According to PBE, a (001)-oriented film of lutetium nitride (LuN) (approx. thickness 10 Å, La instead of the outermost Lu) has a ⟨d_NN⟩ of 2.330 Å, a separation of the outermost nuclei along the surface normal of 7.623 Å and a shortest interatomic distance between a substituted site and the remainder of the film of 2.403 Å.

At the PBEsol level, the MnP-type NiSi(001) surface (13.8-Å-thick slab) shows a ⟨d_NN⟩ of 2.259 Å, a distance between the top and bottom atomic planes of the slab of 12.32 Å and a separation of the closest pair of atoms of 2.222 Å.

At the r²SCAN level, the ordered Cd0.5Hg0.5Te(11-20) surface in #156 (6.9-Å-thick slab) shows a ⟨d_NN⟩ of 2.787 Å, a distance between the top and bottom atomic planes of the slab of 5.022 Å and a separation of the closest pair of atoms of 2.764 Å.

According to LDA, the (11-20) surface of MoP in P-6m2 (6.4 Å film) has a ⟨d_NN⟩ of 2.384 Å, a distance between the top and bottom atomic planes of the slab of 5.029 Å and a separation of the closest pair of atoms of 2.351 Å.